r²SCAN molecular dynamics gives the recoil ejection of TiCl2 from the surface of initially bare TiN(100), then modified (N replaced by 3 Cl: 2.8 per nm²) (kick along the outward normal to the group TiCl2 as a whole with ligands that it shared with its neighbours, which has 3 Ti-N and 5 Cl-Ti bonds to the surface and whose Ti lies 2.69 Å below the highest atom, 0.71 nm² cell at 0 K) (remark: not checked against measurements) an estimated outward translational kinetic energy of emitted TiCl2 far from the surface, given a recoil of 11.29 eV of 0.31 eV, an estimated outward translational kinetic energy of emitted TiCl2 far from the surface, given a recoil of 11.91 eV of 1.01 eV and an estimated outward translational kinetic energy of emitted TiCl2 far from the surface, given a recoil of 13.02 eV of 1.85 eV.